Simulation summary

At the TASK level, defect complex of an oxygen vacancy and an added nitrogen atom near the a-HfO₂/a-InGaZn₄O₇ heterointerface (within non-crystalline InGaZn₄O₇, 1.8 Å from interface no. 1) (remark: one site in one model; shallow levels aren't counted; includes a wider rearrangement of the stack) shows a most stable defect charge state with the Fermi energy at the amorphous InGaZn₄O₇ valence-band edge of 4 e and a most stable charge state when EF lies at the CBM of a-InGaZn₄O₇ of -1 e. According to HISS, interstitial O near the interface of amorphous Al2O3 on amorphous InGaZn4O7 (2.3 Å into the amorphous Al2O3 from interface 2, bonded to 3 Al at charge 0, bonded to 3 Al at charge -2) (remark: one site in one model; shallow levels aren't counted; the defect moves or rebonds away from this site) has a most stable defect charge state with the Fermi energy at the amorphous InGaZn₄O₇ valence-band edge of 0.00 e and a most stable charge state when EF lies at the CBM of a-InGaZn₄O₇ of -2 e.